1. interstitial H in amorphous In-Ga-Zn oxide (In:Ga:Zn = 3:2:1), charge +1, as a hydroxyl whose O is bonded to Ga at 2.05 Å, In at 2.26 Å, In at 2.54 Å, with the next O 1.89 Å from H: r2SCAN (remark: a learned potential made the glass; this method's wavenumbers just missed their lab check) harmonic O–H stretch wavenumber 3388 cm^-1, r(O–H) 0.984 Å, QB(H) 0.60 e
2. Mo native oxide, modeled as a-MoO3 with 4.1 OH/nm², trichloro(cyclopentadienyl)hafnium adsorbed, surface cell area 1.46 nm², p = 10 Pa: transition-state theory on rev-vdW-DF2//r²SCAN+rVV10 (remark: not checked against measurements; one patch of a glass that a learned potential made) log10(θ) at adsorption-desorption equilibrium for the intact molecule, 250 °C, reactions ignored -6.1
3. clean CoSi2(111) with the surface stacking sequence Si/Co/Si, Sn atom (bonded to 4 N, and to Co and Si of the surface) of intact adsorbed Sn(NMe2)4, adsorbate coverage of 0.91 per nm²: r²SCAN+rVV10 (remark: partly dissociated, with a bond stretched by over 18%; at best metastable, as a reacted form is lower) min. Sn-N bond distance 2.07 Å, max. Sn-N bond distance 2.46 Å, r(Sn_ads–Co_surf) 2.59 Å, r(Sn_ads–Si_surf) 2.88 Å, height relative to the topmost heavy atom of the surface before adsorption 2.0 Å
4. rutile TiO2 supercell (8 formula units) containing 1 oxygen vacancy and 1 Pb substituting for Ti, lowest-energy config. found, stress = 0, SG Cm: HSE06 on r²SCAN+rVV10 geometries (remark: not checked against measurements; the rutile cell is partly reconstructed) calculated E_gap 3.57 eV
5. arsenic–mercury neutral-atom pair in isolation, lowest potential curve found, separated-atom asymptote set to zero: scalar-relativistic ωB97M-V (remark: not checked against measurements) interatomic potential at 2.4 Å 0.341 eV, interatomic potential at 2.6 Å 0.061 eV, interatomic potential at 2.8 Å -0.032 eV
6. gas-phase dissociative electron attachment e⁻ + AsCl2(OEt) → AsCl(OEt) + Cl⁻: r²SCAN-D4//ωB97X-D3(BJ) (remark: not checked against measurements) thermodynamic threshold (T = 0 K) -0.15 eV
7. monoclinic HfO2(001) sandwiched between Ti3AlC(001) electrodes, added N atom (bonded to 2 Al at 2.00 Å, 3 Ti at 2.14 to 2.27 Å and 1 Hf at 2.75 Å; 0.4 Å outside the electrode's outer plane) at interstitial N (0.4 Å outside the electrode's outer plane) in a stack: LAK ΔSCF on r²SCAN geometries (remark: atoms' shifts narrowly missed their lab check; one small model of the interface; the stack's own moments are left out; the oxide's binding energies are probably too high) N 1s CEBE (zero at EF, scale calibrated to one measured line) 397.06 eV
8. gas-phase dissociation ZnH(OMe) → ZnH + OCH3: B2GP-PLYP-D3(BJ)//ωB97X-D3(BJ) (remark: not checked against measurements) BDE at 0 K 3.73 eV
9. zinc-blende GaAs (F-43m), Li migration by the interstitial mechanism, path: the lowest for long-range travel, charge +1: r2SCAN (remark: a rival form or path lies close; this method missed its lab check) activation energy for migration under hydrostatic strain, volume change -1.5% 0.536 eV, activation energy for migration under hydrostatic strain, volume change +1.5% 0.504 eV, minimum hopping barrier among orientations at ε_biaxial = -2% in the (001) plane 0.542 eV, minimum hopping barrier among orientations at ε_biaxial = +2% in the (001) plane 0.493 eV, migration energy at -1% strain under uniaxial stress along [110], most favorable orientation 0.517 eV, migration energy at +1% strain under uniaxial stress along [110], most favorable orientation 0.506 eV
10. Ru_3 cluster adsorbed on Ag(111), most stable flat-lying geometry: r²SCAN+rVV10 r_min(Ru-Ru) within the cluster 2.42 Å, shortest interatomic distance to Ag in the surface 2.69 Å, Σq_Bader over the cluster atoms 0.16 e, net spin magnetization of the cluster by Hirshfeld partitioning 7.2 Bohr magnetons, cluster/support interaction energy with the isolated cluster kept at its adsorbed geometry (positive for attraction) 5.43 eV
11. beta-silicon nitride, H on the N site, site: N 2c (3-fold axis), charge state: +2, w/o free-carrier scattering, directional avg.: PBEsol (partly with r²SCAN force constants) + T-matrix and Boltzmann transport (remark: the same calculation in r2SCAN missed its lab check on dopants that give free carriers; the defect's scattering is probably a little low; this method makes the pure crystal's conductivity far too high; rough, as a distortion around the defect is nearly unstable) lattice contribution to the thermal conductivity at 300 K with 1 × 10¹⁷ defects per cm³ 163 W m⁻¹ K⁻¹, lattice thermal conductivity at 300 K for a defect concentration of 1 × 10¹⁸ cm⁻³ 160 W m⁻¹ K⁻¹, lattice thermal conductivity κl (300 K, 1e19 defects/cm³) 140 W m⁻¹ K⁻¹, lattice contribution to the thermal conductivity at 300 K with 1 × 10²⁰ defects per cm³ 79.7 W m⁻¹ K⁻¹, lattice thermal conductivity κL (300 K, 1e21 defects/cm³) 30.5 W m⁻¹ K⁻¹
12. bcc Mo(110) / about 7 Å of melt-quenched MoO2 / bcc W(110) junction, mean of 3 small samples, listed from the bottom up, strained by up to 0.3%, close-packed rows parallel: r2SCAN (remark: this method missed its lab check; a learned potential made the glass; the film has reacted with the leads) rigid W_sep at the weakest rigid cut 2.55 J m⁻², relaxed W_sep at the weakest rigid cut 1.25 J m⁻²
13. the aqueous reaction HCl + GeH2(SiH3)2 → GeH2Cl(SiH3) + SiH4, undissociated molecules at 1 mol/L in pure water, no explicit solvent: LC-ωPBE-D3(BJ)/SMD//B3LYP-D4 (remark: checked against only a few measurements) Gibbs free energy of reaction at 25 °C -46.6 kJ mol⁻¹
14. rhombohedral molybdenum disulfide, Cr on the Mo site: DD-RSH-CAM (remark: this method missed its lab check on levels) E_ZPL (electron capture, initial charge 0) 0.70 eV, Franck–Condon relaxation energy on electron trapping by the 0 charge state 0.11 eV, average phonon energy for electron capture in charge state 0 26 meV, Huang–Rhys factor (lower bound) for electron capture in the 0 charge state 4.2, classical electron capture barrier ΔEb (initial charge 0) 0.78 eV, Eem (radiative e⁻ capture, initial charge 0) 0.59 eV
15. gas-phase reaction Al(CH3CH(CH3)O)(CH3)2 + Si(OH)(OSiH3)3 → Al(CH3CH(CH3)O)(CH3)(OH) + Si(CH3)(OSiH3)3, second reactant: a molecular model of a lone silanol; surface modeled: silica: ωB97X-D3(BJ) Al–O internuclear separation for the new bond in the first-listed product 1.71 Å, Al-O Mayer BO (bond formed, product 1) 1.19, Hirshfeld partial charge on the Al atom of the first product 0.64 e, Si-C distance (new bond, second product) 1.84 Å, Mayer's bond order for the new silicon-carbon bond in the second-listed product 1.22, Hirshfeld (stockholder) charge on the reaction-centre Si of the second product 0.57 e
16. α-quartz germanium dioxide (P3_121), B on the Ge site, 0 charge state, S = 1/2, symmetry close to C1: DD-PBE0 on HSE06 geometries total spin population on the B atoms 0.00 electrons, total spin population on the Ge atoms -0.01 electrons, total spin population on the O atoms 1.01 electrons